First-principles data

Ga in place of one Ni atom 3.4 Å below the ferromagnetic Ni(100) surface by rev-vdW-DF2 → vertical position of Ga above the clean surface's outermost atoms -3.43 Å, Ga off-centering distance 0.02 Å, closest gallium–nickel contact distance 2.48 Å, QTAIM charge of Ga 0.42 e, Δm of the slab -2.2 μB, largest atomic displacement in the host lattice 0.05 Å